{"compound": "tetragonal ordered Cd0.2Hg0.8S", "space_group": "I-4m2", "system": "under uniaxial strain of +4.5% in the [110] direction", "method": "Stillinger-Weber (force field)", "strain energy [meV/atom]": 8.965, "σ (uniaxial, tension positive) [GPa]": 2.613}
{"compound": "orthorhombic CuAuLa2Se4", "space_group": "Pma2", "system": "-3.6% isotropic strain within the (001) plane", "method": "MACE-MPA-0 (machine-learned potential)", "strain energy [meV/atom]": 14.76, "average in-plane stress (tensile positive) [GPa]": -2.582}
{"compound": "alpha-InCuSe2", "system": "shear strain of +0.75% between the [100] and [001] directions", "method": "DFT-LDA", "strain energy [meV/atom]": 0.125, "τ [GPa]": 0.220}
{"compound": "hexagonal WN2", "space_group": "P-6m2", "system": "under uniaxial strain of -1% in the [1-100] direction", "method": "SevenNet-0 (machine-learned potential)", "strain energy [meV/atom]": 0.591, "σ (uniaxial, tension positive) [GPa]": -1.949}
{"compound": "zinc-blende GaP", "system": "-3% isotropic strain within the (001) plane", "method": "r2SCAN+D4", "strain energy [meV/atom]": 18.01, "average in-plane stress (tensile positive) [GPa]": -5.071}
{"compound": "orthorhombic ordered Si0.5Ge0.5", "space_group": "Ama2", "system": "shear strain of +1.5% between the [001] and [010] directions", "method": "Tersoff (force field)", "strain energy [meV/atom]": 1.026, "τ [GPa]": 1.030}
{"compound": "trigonal TiO2", "space_group": "P3121", "system": "+2% isotropic strain within the (0001) plane", "method": "GGA-PBEsol", "strain energy [meV/atom]": 3.065, "average in-plane stress (tensile positive) [GPa]": 1.375}
{"compound": "orthorhombic ZnSiO3", "space_group": "Imm2", "system": "under uniaxial strain of -1% in the [010] direction", "method": "rigid-ion Morse (force field)", "strain energy [meV/atom]": 0.685, "σ (uniaxial, tension positive) [GPa]": -2.412}